Simulation summary

MgPH (space group C2); HSE06; complexity factor of the holes in HSE06: 3.8; hole mass in HSE06, in the lightest direction: 0.48 mₑ; least vertical distance from the holes' band to the next, near its edge, in HSE06: 0.04 eV; assured complexity factor of the holes in HSE06: 3.8; assured density-of-states mass of the holes in HSE06: 2.06 mₑ
Al₄InZnAs₅Te (space group Pc, No. 7); HSE06; complexity factor of the holes in HSE06: 1.4; hole mass in HSE06, in the lightest direction: 0.44 mₑ; hole mass in HSE06, in the heaviest direction: 0.63 mₑ; least vertical distance from the holes' band to the next, near its edge, in HSE06: 0.02 eV; assured complexity factor of the holes in HSE06: 1.4; assured density-of-states mass of the holes in HSE06: 0.69 mₑ
BeZnS₂ (space group Pmc2₁, No. 26); HSE06; complexity factor of the holes in HSE06: 1.4; hole mass in HSE06, in the lightest direction: 0.36 mₑ; hole mass in HSE06, in the heaviest direction: 1.62 mₑ; least vertical distance from the holes' band to the next, near its edge, in HSE06: 0.15 eV; assured complexity factor of the holes in HSE06: 1.4; assured density-of-states mass of the holes in HSE06: 0.91 mₑ
CaMgSbBr (space group P63mc); HSE06; complexity factor of the holes in HSE06: 1.9; hole mass in HSE06, in the lightest direction: 0.29 mₑ; hole mass in HSE06, in the heaviest direction: 4.75 mₑ; least vertical distance from the holes' band to the next, near its edge, in HSE06: 0.00 eV; assured complexity factor of the holes in HSE06: 1.9; assured density-of-states mass of the holes in HSE06: 0.64 mₑ
TlGeCl₃ (space group P2₁2₁2₁, No. 19); HSE06; complexity factor of the holes in HSE06: 1.3; hole mass in HSE06, in the lightest direction: 0.76 mₑ; hole mass in HSE06, in the heaviest direction: 3.94 mₑ; least vertical distance from the holes' band to the next, near its edge, in HSE06: 0.14 eV; assured complexity factor of the holes in HSE06: 1.3; assured density-of-states mass of the holes in HSE06: 1.62 mₑ